Computed values

crystal	space group	case	theory	remark	result
monoclinic InGaZnO4	P2/m	P dopant on an O site, q = +1 defect on the O lattice site having 2 Ga at d = 1.90 Å and 2 Zn at d = 1.99–2.34 Å, Ga/Zn row-ordered model	DFT (r2SCAN)	such values missed their lab check	O 1s initial-state CLS (binding-energy scale, perfect-crystal reference) of one atom at a distance of 1.7 Å from the defect centre 1.27 eV; O 1s binding-energy shift from the defect-free crystal in the initial-state approximation (average of 2 atoms 2.9 Å from the defect center) 0.03 eV; O 1s binding energy shift from the defect-free crystal in the initial-state approximation, for one atom 3.2 Å from the defect centre (lower value of 2 site types at this distance) 0.04 eV; initial-state ΔE_B(O 1s) w.r.t. perfect crystal (avg. of 2 atoms at r = 3.2 Å from defect center, higher-valued of 2 site types at this r) 0.28 eV; O 1s binding energy shift from the defect-free crystal in the initial-state approximation, for one atom 3.3 Å from the defect centre (lower value of 2 site types at this distance) 0.29 eV; initial-state chemical shift of the oxygen 1s binding energy, referenced to the perfect lattice, for the atom with the higher value of 2 distinct kinds lying 3.3 Å from the centre of the defect 0.77 eV
the gas-phase dissociative ionization e⁻ + Ge(NH2)3 → Ge(NH2)2⁺ + NH2 + 2 e⁻	-	-	CCSD(T)//ωB97X-D3(BJ)	not checked against measurements	thermochemical threshold E_th(0 K) 10.17 eV
Mo interstitial impurity inside a free-standing trigonal-prismatic (2H) MoS2 monolayer	-	-	r2SCAN+rVV10	the same atoms are lower as another defect; not checked against measurements	defect formation energy in the neutral charge state, with the Mo chemical potential set by bcc Mo 4.31 eV; zero-charge formation energy in Mo-rich growth conditions 4.31 eV; zero-charge formation energy in S-rich growth conditions 7.09 eV
pristine Cu(111)	-	reaction Hf(OtBu)4 → C16H35HfO4* + H* (by C-H scission; Hf(OtBu)4 = tetrakis(tert-butoxo)hafnium) at a full inhibitor layer of ethanol (bound by EtOH → C2H5O* + ½ H2; 4.7 per nm²), 1.48 nm² periodic slab model	optB88-vdW//r2SCAN+rVV10	not checked against measurements; an unconfirmed saddle; the inhibitors move aside, over an unknown barrier	E_TS − E(separated reactants) 0.72 eV; E_a from the adsorbed state 1.96 eV; change in transition-state energy due to the inhibitor (inhibited − uninhibited, most favorable site on each) 0.57 eV
bare wz-ZnO(10-10)	-	reaction Zn(acnac)* + Hacnac(g) → Zn(acnac)2* + H* (on O) (acnac = 4-iminopent-2-en-2-olate) at a top Zn atom (originally bonded to 3 O), in-plane supercell area: 1.34 nm2	rev-vdW-DF2//r2SCAN+rVV10	not checked against measurements; a state may be metastable; crowded by its periodic images	reaction energy of ligand uptake -1.63 eV
dangling bond on an N atom bonded to three Ga, near Si3N4/polar-GaN interfaces	-	0.8 Å into the GaN from interface 2, the N face, (000-1), of GaN against Si3N4, total charge 0, reaction: N-H + H′2 → N-H′ + HH′	hybrid DFT (HSE06)	one path at one site in one model; an end point may not be fully relaxed; more than one step, with one saddle converged; not checked against measurements	reverse reaction barrier 0.86 eV
amorphous In-Ga-Zn-O (In:Ga:Zn = 3:1:1)	-	O atom (of those within 4 Å) whose 1s level changes most at interstitial H (charge -1)	LAK on r2SCAN geometries	such values missed their lab check; a learned potential made the glass; most sites include a lasting rearrangement of the glass; most sites probably have a lower form	¹⁷O C_Q magnitude (mean of 16 sites) 3.57 MHz; lower end of the range of ¹⁷O C_Q magnitudes across 16 sites 1.99 MHz; max abs(C_Q) of ¹⁷O over 16 sites 4.69 MHz; ¹⁷O NQCC (C_Q) magnitude scatter (1σ, N = 16 sites) 0.96 MHz
Si	-	Al–vacancy pair, charge -2, spin 1/2, about C2h symmetry, nucleus: Si with 3 Si at 2.35 to 2.41 Å and 1 Al at 2.70 Å, 3.62 Å from the atom with the most spin, mean of 2 alike	r2SCAN on HSE06 geometries	-	net spin within the atom's Voronoi cell -0.003 electrons
baddeleyite-type HfO2	-	Hg dopant on a Hf site, total spin moment of 1 μB in the +1 charge state and 0 μB in the 0 charge state	HISS	such values missed their lab check	vertical transition energy for radiative electron capture, initial charge state +1 3.68 eV; vertical optical ionization energy, electron to the conduction band, initial charge state 0 6.10 eV
hexagonal Ba3Al5	P63/mmc	geometry optimized at the r²SCAN level	LAK	-	(ρ₀λ)_a, constant mean free path 38.4 ×10⁻¹⁶ Ω m²; (ρ₀λ)_c, constant mean free path 27.0 ×10⁻¹⁶ Ω m²; constant-mean-free-path ρλ (harmonic mean over the three principal axes) 33.7 ×10⁻¹⁶ Ω m²
Se-doped InAs (F-43m, 6.25% of As sites substituted, 1.1×10²¹ cm⁻³)	-	without spin-orbit coupling, r2SCAN+rVV10 cell size and shape kept as before doping, periodically spaced neutral dopants	LAK on r2SCAN geometries	not checked against measurements	doped-to-undoped band velocity ratio at the Fermi surface, corrected for supercell band folding 1; unfolded-band spectral weight at k_F 94 %; selenium admixture in the band at the Fermi energy 4.3 %; band weight on replaced host atom (undoped, at FS) 2.9 %
reactant-complex minimum on the gas-phase potential energy surface for the silylation CuI + SiH4 → Cu(SiH3) + HI	-	spin-zero state	ωB97M-V//ωB97X-D3(BJ)	not checked against measurements	enthalpy change from the free reactants at 298 K -73.9 kJ mol⁻¹
free pair of neutral neon and niobium atoms	-	lowest state identified, spin-unrestricted SCF	scalar-relativistic PBE0	unlike r2SCAN's	net number of unpaired spins at a separation of 1.4 Å 3
TaN(100) (cubic, clean, distorted)	-	surface Ta atom (bonded to 5 N, and to F of the adsorbate; 0.5 Å below the adsorbate-free surface's top heavy atom; one of 2 alike) beside reacted F2 (split into 2 × F (on Ta)), 0.65 nm⁻² coverage	RPBE ΔSCF on r2SCAN+rVV10 geometries	its lab check passed, but had no case like this; the thin slab distorts; the surface is metastable, as it has a lower form; the slab is probably too thin, so it may be 0.4 eV off; other products may be lower	Ta 4f7/2 binding energy shift relative to the substrate peak 0.22 eV
gaseous PtBr2	-	-	PBE0-D3(BJ)	spin-orbit coupling is treated only roughly	permanent electric dipole moment 0.00 D; E_HOMO -8.20 eV; calculated energy difference between the LUMO and the HOMO 3.15 eV; zero-point vibrational energy 4.0 kJ mol⁻¹; standard molar entropy S°_m(298 K) 304 J/(mol K); wavenumber of the strongest IR-active mode in the harmonic approximation 313 1/cm
amorphous Si3N4 film surface with NH2 and NH site densities of 4.3 and 4.3 nm⁻², respectively	-	reaction CHO2* + H2 → HCOOH + H* at a full inhibitor layer of HCOOH (bound by HCOOH + NH2* → CHO2* + NH3; 4.3 per nm²), 10 Pa gas pressure, 1.16 nm² cell	transition-state theory on optB88-vdW//r2SCAN+rVV10	r2SCAN+rVV10 missed its lab check on layers' densities and losses; its edge-sharing tetrahedra may be unusually reactive; one patch of a glass that a learned potential made; the slab has a lower form	Arrhenius activation energy referenced to the adsorbed state at 250 °C 2.03 eV; log10 of the rate constant from the adsorbed state in s⁻¹ at 250 °C -9.1; log10(k_rev/s⁻¹) at 250 °C 2.8; log10 of the reaction probability per surface collision at 250 °C -21.8
α-cristobalite SiO2(101) with 4.9 single silanols per nm²	-	Hf atom (in a molecule with no bond to the surface; bonded to 3 N and 5 C) of intact adsorbed HfCp(NMe2)3, coverage 0.61 per nm²	PBEsol ΔSCF on r2SCAN+rVV10 geometries	not checked against measurements; less sure for a transition metal in a compound	Hf 4f7/2 XPS chemical shift relative to hafnium bonded to 3 N and 5 C in gaseous cyclopentadienyl tris(dimethylamino)hafnium 0.75 eV
tetragonal Ta4N3	I4/mmm	vacancy-mediated Cu diffusion, ordered alloy, substitutional on Ta sites and paired with V_Ta, chemical-potential limits at the pure elements or where vacancies form spontaneously, no competing phases considered	RPBE on r2SCAN geometries	the same calculation in r2SCAN missed its lab check; diffusion in real samples may be far faster	Q with thermal equilibrium vacancies (Ta-rich limit) 3.85 eV; Q with thermal equilibrium vacancies (N-rich limit) 3.76 eV
amorphous In-Ga-Zn-O (In:Ga:Zn = 2:2:1)	-	O atom (of a hydroxyl; neighbours Ga at 1.97 Å (which has 5 O), Zn at 2.08 Å (4 O), In at 2.32 Å (3 O); H at 0.987 Å; 0.99 Å from the defect) at interstitial H (charge -1; as a hydroxyl; nearest metals Ga at 2.4 Å, Zn at 2.4 Å, Ga at 2.6 Å, In at 2.8 Å and Zn at 2.9 Å)	HSE06 on r2SCAN geometries	such values missed their lab check; a learned potential made the glass; it may ionize in a larger cell; metals trap two of the electrons, and in HSE06 such forms are almost never as stable as charge +1	electric quadrupole coupling constant C_Q of the O-17 nucleus -5.18 MHz; electric field gradient asymmetry parameter 0.88
clean Ge(001)-(2×1) under −1.5% biaxial strain	-	reaction PH3(g) → PH2* + H* (dissociative adsorption) at the two atoms of one dimer (bare Ge and bare Ge), 2.48 nm² simulation cell	transition-state theory on r2SCAN+rVV10	this method missed its lab check on barriers	log10 r (r in s⁻¹ per free site), from the gas phase at 1 Torr and 300 °C 3.4; log10 r (r in s⁻¹ per free site), from the gas phase at 1 Torr and 400 °C 3.2; log10 r (r in s⁻¹ per free site), from the gas phase at 1 Torr and 500 °C 3.1; base-10 logarithm of the rate constant (s⁻¹) at 300 °C, with the adsorbed state as the initial state 5.2; base-10 logarithm of the rate constant (s⁻¹) at 400 °C, with the adsorbed state as the initial state 6.3; base-10 logarithm of the rate constant (s⁻¹) at 500 °C, with the adsorbed state as the initial state 7.1
reaction CH2SH⁺(g) → CH2(g) + SH⁺(g)	-	parent molecule: sulfanylmethyl radical	ωB97M-V//ωB97X-D3(BJ)	not checked against measurements	dissociation energy at 0 K 6.74 eV
the gas-phase dissociative electron attachment e⁻ + SiFClI → SiFI⁻ + Cl	-	-	r2SCAN-D4//ωB97X-D3(BJ)	not checked against measurements	thermochemical threshold E_th(0 K) 1.82 eV
pristine W(110)	-	reaction Mo(NtBu)2(NMe2)2 → Mo(NtBu)2(NMe2)* + NMe2* (Mo(NtBu)2(NMe2)2 = bis(tert-butylimido)bis(dimethylamido)molybdenum) at a full inhibitor layer of trimethoxy(propyl)silane (bound by Si(nPr)(OMe)3 → SiC5H13O2* + CH2O* + ½ H2; 2.0 per nm²), 10 Pa gas pressure, 1.48 nm² cell	transition-state theory on rev-vdW-DF2//r2SCAN+rVV10	not checked against measurements; the inhibitors move aside, over an unknown barrier; with estimated vibrations	Arrhenius activation energy referenced to the adsorbed state at 250 °C 3.40 eV; log10 of the rate constant from the adsorbed state in s⁻¹ at 250 °C -23.5; log10 of the reaction probability per surface collision at 250 °C -37.0
amorphous In-Ga-Zn-O (In:Ga:Zn = 5:1:6)	-	In atom (bonded to 4 O and 1 H; to 5 O without the defect; 1.89 Å from the defect) at an O vacancy holding one H (charge +1; as H on metal; the missing O was bonded to 1 In, 1 Ga and 1 Zn; nearest metals Ga at 1.8 Å, In at 2.0 Å, Zn at 2.8 Å, In at 3.4 Å and Zn at 3.7 Å)	HSE06 on r2SCAN geometries	such values missed their lab check, which had only other elements; a learned potential made the glass	¹¹⁵In nuclear quadrupole coupling constant (C_Q) -264 MHz
W(CH3)2 adsorbed on Si-terminated tetragonal WSi2(112)	-	-	RPBE//rev-vdW-DF2	the same calculation in rev-vdW-DF2 missed its lab check; some starts fell apart, so it may be short-lived	formation energy w.r.t. W(s) + CH4(g) + H2(g) 1.72 eV
(0001) surface of Al0.25Ga0.75N, hydrogen-terminated away from the reaction site	-	reaction NH2* + H* → NH3(g) (recombinative desorption) at two neighbouring top atoms (Ga-NH2 and Ga-H), 3/4 ML H, 1.04 nm² supercell	HSE06-D3(BJ)//r2SCAN+rVV10	r2SCAN+rVV10 missed its lab check on barriers; one random arrangement of the alloy; the surface rearranged as it relaxed	E_act 1.67 eV; backward barrier from the adsorbed products 0.56 eV; ΔE‡_overall, largest rise from any state to a subsequent one, desorption step included 2.99 eV
intact O2 molecule in the interstitial space of amorphous In–Ga–Zn oxide (In/Ga/Zn = 1/1/4)	-	void-adjacent site, q = 0 geometry: triplet O2, d(O–Zn) = 2.44 Å, no metal bond on the second O	hybrid DFT (HSE06)	a learned potential made the glass; not checked against measurements, and a related check on crystals missed; one site in one model	E_c − ε(−2/0) 0.70 eV; E_c − ε(−1/0) 1.06 eV; E_c − ε(−2/−1) 0.33 eV
a-Ga-Zn-O (cation ratio Ga:Zn = 2:1)	-	Ga atom (bonded to 5 O; 3.57 Å from the defect) at interstitial H (charge -1; as a hydroxyl; nearest metals Ga at 2.5 Å, Ga at 2.5 Å, Zn at 2.9 Å, Ga at 3.0 Å and Ga at 3.2 Å)	HSE06 on r2SCAN geometries	such values missed their lab check; a learned potential made the glass; metals trap two of the electrons, and in HSE06 such forms are almost never as stable as charge +1; includes a lasting rearrangement of the glass	⁷¹Ga quadrupole coupling constant (C_Q) 16.5 MHz
reaction of the HF2⁻ ion with GeH2(SiH3)-H (a cluster model of SiGe) in water that breaks the Ge-H bond	-	1 M etchant, +3 explicit H2O, direct reaction, no adduct formed	DLPNO-CCSD(T)/CBS//B3LYP-D4 plus ωB97M-V/SMD solvation	this method missed its lab check; ωB97M-V's barriers for Ge and SiGe are far above those from measured etch rates	activation free energy at 25 °C (largest rise from the reactants or any earlier minimum) 147.4 kJ mol⁻¹; log10(k_Eyring/s⁻¹) per bond at 25 °C with 1 mol/L etchant -13.0
gaseous SiH3CH2SiH2Me	-	name: 1,3-disilabutane	ωB97M-V//ωB97X-D3(BJ)	-	energy of the optimised cation relative to the vertically ionised molecule -1.01 eV
antipolar orthorhombic (Pbca) ZrO2 doped with 3.12 cat.% Ba, charge-compensated by oxygen vacancies on 1.56% of the O sites	-	epitaxially strained to the (111) plane of the polar phase at -3% biaxial strain, in its own lowest-energy orientation, single Zr31BaO63 SQS	DFT-PBEsol	not checked against measurements	calculated bandgap (counting any defect levels) 3.69 eV
Ir(111) with 1.0 F per nm² on its terrace	-	etch step *IrF + *F → IrF2(g) (the Ir is an adatom, and takes F from the terrace), 1.02 nm² cell	RPBE//r2SCAN+rVV10	not checked against measurements; the open-shell product is less sure	reaction energy including product desorption 3.22 eV; energy of the desorbed gaseous product relative to its adsorbed state 3.03 eV